Compound  Case  Functional  Remark  ¹⁷O hyperfine coupling (Axx + Ayy + Azz)/3 [MHz]  Electron–nuclear dipolar coupling constant T for ¹⁷O (A∥ = A_iso + 2T) [MHz]  Oxygen-17 quadrupole coupling constant (QCC) [MHz]  η  Integrated spin magnetization in the atom's Voronoi volume [electrons]  s-orbital spin population in the atom's PAW sphere [electrons]
alpha-quartz SiO2  zirconium substitutional on silicon adjacent to a vacancy on the oxygen sublattice, charge +1, spin 1/2, about C1 symmetry, nucleus: O with 2 Si at 1.59 to 1.65 Å, 1.59 Å from the atom with the most spin  HSE  this charge is never the stable one  -61.8  -12.3  -5.19  0.14  0.077  0.007